Computed values

Ir$_{4}$SeO$_{7}$ (space group No. 1), intermediate defect pair by r2SCAN+D3(BJ) (remark: doubtful: it includes the strain energy of another functional's geometry) → pair interaction energy (negative = attractive) -0.845 eV
Ca4Pt8Al5GaSi2 (space group C2), close pair by MACE-MPA-0 (machine-learned potential) → pair interaction energy (negative = attractive) -0.001 eV
Li$_{12}$Cu$_{3}$Se$_{2}$Br$_{13}$ (space group No. 1), two solute atoms near each other by HSE (remark: doubtful: it includes the strain energy of another functional's geometry) → pair interaction energy (negative = attractive) -0.259 eV
Ge$_{2}$MgSb$_{7}$Te$_{14}$ (space group No. 8), distant dopant pair by PET-MAD-S 1.6 (machine-learned potential) (remark: doubtful: it includes the strain energy of another functional's geometry) → pair interaction energy (negative = attractive) 0.057 eV
Sr$_{7}$CaSb$_{2}$As$_{2}$ (space group No. 5), intermediate defect pair by HSE (remark: doubtful: it includes the strain energy of another functional's geometry) → pair interaction energy (negative = attractive) -0.010 eV
YIn7P8 (space group P4/mmm), far pair by MS0 (remark: doubtful: it includes the strain energy of another functional's geometry) → pair interaction energy (negative = attractive) -0.070 eV
In$_{7}$Al$_{28}$As$_{12}$S$_{2}$Sb$_{21}$ (space group No. 1), two solute atoms near each other by rev-vdW-DF2 (remark: doubtful: it includes the strain energy of another functional's geometry) → pair interaction energy (negative = attractive) -0.105 eV
GaAl3B4CN7 (space group P1), far pair by TM (remark: doubtful: it includes the strain energy of another functional's geometry) → pair interaction energy (negative = attractive) -1.933 eV
IrPt$_{5}$Pd$_{4}$Si$_{5}$ (space group No. 5), two solute atoms near each other by OFR2 (remark: doubtful: it includes the strain energy of another functional's geometry) → pair interaction energy (negative = attractive) -0.070 eV
Cs6Na3Ir3O2Cl16 (space group P-1), far pair by DFT-LDA (remark: doubtful: it includes the strain energy of another functional's geometry) → pair interaction energy (negative = attractive) -0.105 eV
Mg$_{2}$Ga$_{10}$B$_{3}$N$_{3}$P$_{12}$ (space group No. 8), distant dopant pair by GGA-PBEsol (remark: doubtful: the cells may differ in a second way, such as a distortion that only some of them made, so their differences needn't come from the stated change) → pair interaction energy (negative = attractive) 1.734 eV
Li$_{10}$Ga$_{2}$SeS$_{7}$ (space group No. 8), two solute atoms near each other by GGA-PBEsol → pair interaction energy (negative = attractive) -0.022 eV
Mg4Al2Ta2SeN7 (space group Cm), close pair by r2SCAN+D3(BJ)-ATM (remark: doubtful: it includes the strain energy of another functional's geometry) → pair interaction energy (negative = attractive) 0.511 eV
Sn$_{5}$PbSiO$_{8}$ (space group No. 1), two solute atoms near each other by PET-OMAD-S (machine-learned potential) (remark: doubtful: the cells may differ in a second way, such as a distortion that only some of them made, so their differences needn't come from the stated change) → pair interaction energy (negative = attractive) -0.025 eV
Ta$_{3}$Re$_{3}$S$_{11}$Cl (space group No. 1), intermediate defect pair by rVV10 (remark: doubtful: the reference from which the result counts may be unsound) → pair interaction energy (negative = attractive) 0.637 eV
Ga5SnP2As2Sb2 (space group P1), close pair by GGA-PBEsol (remark: doubtful) → pair interaction energy (negative = attractive) -0.115 eV